Calculated properties

- fcc Cu Σ27 (115)[11̄0] STGB with Ni, substituted for Cu, areal solute concentration 3.01 atoms/nm²: LAK + Landauer transport (remark: the same calculation in r2SCAN missed its lab check on pure metals' clean boundaries; may depend on the cell's size; the solute hardly binds there; the solute's site lies off the boundary plane; may not be converged; the boundary changed form in its last relaxation) specific resistance added to the clean boundary's 0.030 fΩ m², specific resistance 0.155 fΩ m², mean electron reflection probability 14.8 %, Landauer conductance per area 0.9597 ×10¹⁵ S/m²
- S impurity at the bcc W Σ5 (310)[001] symmetric tilt GB, interstitial solute, areal density 6.3 nm⁻²: r²SCAN + Landauer transport (remark: this method missed its lab check on pure metals' clean boundaries; the solute changed the boundary's structure; may not be converged) specific resistance added to the clean boundary's 1.21 fΩ m², specific resistance 2.35 fΩ m², mean electron reflection probability 67.1 %, Landauer conductance per area 0.2860 ×10¹⁵ S/m²
- Mo substituting for Al at the Σ9 (221)[1-10] symmetric tilt grain boundary in CsCl-type NiAl, 4.06 solute atoms per nm²: LAK + Landauer transport (remark: the same calculation in r2SCAN missed its lab check on pure metals' clean boundaries; a lower structure may exist; may not be converged) specific resistance added to the clean boundary's 0.47 fΩ m², specific resistance 1.65 fΩ m², mean electron reflection probability 63.6 %, Landauer conductance per area 0.3853 ×10¹⁵ S/m²
- titanium substituted for silicon at the (111) twin boundary in MnP-structured NiSi, 2.63 solute atoms/nm²: r²SCAN + Landauer transport (remark: this method missed its lab check on pure metals' clean boundaries; the solute changed the boundary's structure; may not be converged) specific resistance added to the clean boundary's 0.47 fΩ m², specific resistance 2.02 fΩ m², mean electron reflection probability 55.3 %, Landauer conductance per area 0.2738 ×10¹⁵ S/m²
- high-Σ asymmetric grain boundary in fcc Ir (Σ75, 52.2°, planes (3 4̄ 0)/(2 1̄1 10)) with interstitial O, number 94 of 132 candidate sites, most stable first, ranked by a machine-learned force field, solute areal density 0.9 nm⁻²: PBEsol with spin–orbit coupling + Landauer transport (remark: the same calculation in r2SCAN missed its lab check on pure metals' clean boundaries; the solute changed the boundary's structure) specific resistance added to the clean boundary's 0.051 fΩ m², specific resistance 0.662 fΩ m², mean electron reflection probability (incident from the (3 -4 0) grain) 56.4 %, mean electron reflection probability (incident from the (2 -11 10) grain) 55.9 %, Landauer conductance per area 0.8479 ×10¹⁵ S/m²
- Ru at the Σ5 (001) twist grain boundary in fcc Rh, substituting for Rh, 1.38 solute atoms per nm²: r²SCAN + Landauer transport (remark: this method missed its lab check on pure metals' clean boundaries; may not be converged) specific resistance added to the clean boundary's 0.016 fΩ m², specific resistance 0.414 fΩ m², mean electron reflection probability 49.6 %, Landauer conductance per area 1.199 ×10¹⁵ S/m²
- nickel at the symmetric [11̄0] tilt boundary Σ3 (112) of fcc aluminum, interstitial solute, areal density 1.28 nm⁻²: r²SCAN + Landauer transport (remark: this method missed its lab check on pure metals' clean boundaries; the solute changed the boundary's structure; may not be converged) specific resistance added to the clean boundary's 0.085 fΩ m², specific resistance 0.423 fΩ m², mean electron reflection probability 37.5 %, Landauer conductance per area 0.8857 ×10¹⁵ S/m²
- RuAl (CsCl-type) Σ9[11̄0](221) STGB with Ni on Ru sites, 1.25 solute atoms/nm²: LAK + Landauer transport (remark: the same calculation in r2SCAN missed its lab check on pure metals' clean boundaries; the solute hardly binds there; the solute's site lies off the boundary plane; may not be converged) specific resistance added to the clean boundary's 0.116 fΩ m², specific resistance 1.02 fΩ m², mean electron reflection probability 58.3 %, Landauer conductance per area 0.5738 ×10¹⁵ S/m²